First-principles data

Crystal  Case  Theory  Remark  Energy of the transition state relative to the gas-phase reactant [eV]
elementary step O₂* → 2O* on Rh(111) with an O precoverage of 9.9 × 10¹⁴ atoms/cm²  1.01 nm² cell  RPBE//rev-vdW-DF2  the layer rearranges into a higher form than its reference, and a lower one may exist; the search may have missed a lower arrangement of the layer; any barrier to entering the layer is left out  1.09
decomposition of adsorbed TiBr₄ to adsorbed TiBr₃ and adsorbed Br on silicon-terminated C54 TiSi₂(111) with 17.6 preadsorbed titanium atoms per square nanometer  1.36 nm² cell  r²SCAN+rVV10//rev-vdW-DF2  the same calculation in rev-vdW-DF2 missed its lab check on clean surfaces' barriers; may include the slab's own magnetism  -6.13